DFT results

1. sodium lithium silver iodide NaLi<sub>2</sub>AgI<sub>4</sub> in I-42m, uniaxially strained by -4.5% along [110]: MACE-MPA-0 (machine-learned potential) average volume per atom 37 Å³/atom
2. TaSbO5 in P4/n: DFT (PBEsol) average volume per atom 13 Å³/atom
3. RbK3Na2P2 in P3m1, in the RbK3Na2As2 lattice: DFT (r2SCAN) lowest optical phonon frequency at Γ (imaginary shown as negative) 57.84 cm⁻¹
4. BCl3 in P63/m, at 2 GPa: PET-OMat-S+D3(BJ) (machine-learned potential) lowest optical phonon frequency at Γ (imaginary shown as negative) 29.67 cm⁻¹
5. calcium scandium telluride CaSc<sub>2</sub>Te<sub>3</sub> in P-3m1, with the lattice vectors of CaY<sub>2</sub>Te<sub>3</sub>: DFT (PBEsol) mean density of states in a window of roughly ±0.2 eV centred on E<sub>F</sub> 0.506 states/eV per atom, isotropically averaged Drude plasma energy 2.687 eV, ħω_p,ab 3.179 eV, Drude plasma frequency for light polarized along c 1.206 eV, orientation-averaged ρλ product 29.18 10⁻¹⁶ Ω m², in-plane ρ<sub>0</sub> × λ (⊥ c) 20.83 10⁻¹⁶ Ω m²
6. intermetallic ZrGa<sub>2</sub>Al in I-4m2: DFT (PBEsol) E<sub>f</sub> -0.5 eV atom⁻¹
7. InSiS3 in C2/m: r2SCAN+D3(BJ) orientationally averaged effective hole mass (harmonic average) 1.169 mₑ, isotropic shear modulus μ (Hill approximation) 16.62 GPa, E<sub>Hill</sub> 41.50 GPa, max. Γ phonon freq. (computed cell) 614.0 cm⁻¹, Poisson's ratio from the Hill-averaged bulk and shear moduli 0.248
8. calcium lanthanum niobium oxide Ca<sub>2</sub>LaNbO<sub>6</sub> in C2/m: DFT (PBEsol) orientationally averaged effective hole mass (harmonic average) 2.147 mₑ, isotropic shear modulus μ (Hill approximation) 50.62 GPa, E<sub>Hill</sub> 135.1 GPa, max. Γ phonon freq. (computed cell) 743.1 cm⁻¹, Poisson's ratio from the Hill-averaged bulk and shear moduli 0.335, longitudinal sound velocity v<sub>l</sub> (polycrystalline) 6.500 km/s
9. ordered AlP<sub>0.75</sub>As<sub>0.25</sub> in R3m, under biaxial strain of -1.5% in the (0001) plane: DFT (PBEsol) energy relative to the unstrained structure 5.534 meV per atom, average in-plane stress (σ<sub>xx</sub> + σ<sub>yy</sub>)/2 (tensile > 0) -2.806 GPa
10. TiZnSb in P4/nmm: DFT (r2SCAN) E<sub>f</sub> -0.2 eV atom⁻¹
11. potassium gold chloride K<sub>4</sub>AuCl<sub>3</sub> in Pm-3m: DFT (PBEsol) E<sub>f</sub> -1.5 eV atom⁻¹
12. Ge<sub>2</sub>SrTe<sub>3</sub> in P-3m1: DFT (LDA) average volume per atom 28 Å³/atom
13. zirconium platinum oxide ZrPt<sub>2</sub>O<sub>6</sub> in P-31m: hybrid DFT (HSE06) theoretical minimum direct energy gap 3.248 eV
14. SnHgBe2Te4 in P3m1: DFT (r2SCAN) mean density of states in a window of roughly ±0.2 eV centred on E<sub>F</sub> 0.312 states/eV per atom
15. Fe2Ta2TeSe5 in Pm: rev-vdW-DF2 (remark: not the ground state) mean density of states in a window of roughly ±0.4 eV centred on E<sub>F</sub> 0.646 states/eV per atom, spin polarization ratio near the Fermi energy -30.52 %, largest local magnetic moment (spin contribution) 2.353 Bohr magnetons
16. strontium palladium aluminum germanide Sr<sub>3</sub>PdAl<sub>3</sub>Ge<sub>2</sub> in P-62m: r2SCAN+SOC average volume per atom 23 Å³/atom
17. cesium cadmium phosphide CsCdP in P6<sub>3</sub>/mmc: vdW-DF3-opt1 lowest optical phonon frequency at Γ (imaginary shown as negative) 43.79 cm⁻¹
18. 1T-palladium diselenide, at 2 GPa: HSE06+D3(BJ) mean density of states in a window of roughly ±0.2 eV centred on E<sub>F</sub> 0.305 states/eV per atom, mean Fermi speed 5.647 10⁵ m/s
19. BaBeHSb in P3m1: hybrid DFT (HSE06) (remark: doubtful: it includes the strain energy of another functional's geometry) E<sub>f</sub> -0.7 eV atom⁻¹
20. TiTaC in P21/m: DFT (PBEsol) lowest optical phonon frequency at Γ (imaginary shown as negative) 133.0 cm⁻¹
21. lithium tin magnesium telluride Li<sub>2</sub>SnMg<sub>2</sub>Te<sub>4</sub> in C2/m: DFT (PBEsol) E<sub>f</sub> -0.7 eV atom⁻¹
22. Ga<sub>2</sub>In<sub>2</sub>SSe<sub>2</sub>Te in Cm: rVV10 (remark: doubtful: the gap is so narrow that the bands may be inverted) orientationally averaged effective hole mass (harmonic average) 0.258 mₑ
23. indium antimonide in R-3m: HISS theoretical E<sub>g</sub> 0.0 eV [experiment: InSb (cubic, F-43m): band gap = 0.18 eV (300 K)]
24. vanadium ditelluride in R3m, with the lattice vectors of TaTe<sub>2</sub>: r2SCAN+rVV10 (remark: without LO-TO splitting) maximum zone-center phonon frequency (no LO-TO splitting) 282 cm⁻¹